Computed values

WMo [P4/nmm], (1 0 0)-oriented surface, 6.7 Å thin film by N12 (remark: doubtful: it includes the strain energy of another functional's geometry) => surface energy γ 3.4 J/m2